[r2SCAN] Ca1 Ga2 Pt3 (P6/mmm): mass density = 11.89 g cm⁻³, energy relative to competing phases = -30 meV per atom, cohesive energy (E_coh) = 5.07 eV atom⁻¹, total density of states (TDOS) at E_F = 0.20 per eV per atom
[r2SCAN+rVV10] Cl1 Nd1 Se1 (P21/c): mass density = 4.95 g cm⁻³, energy relative to competing phases = 42 meV per atom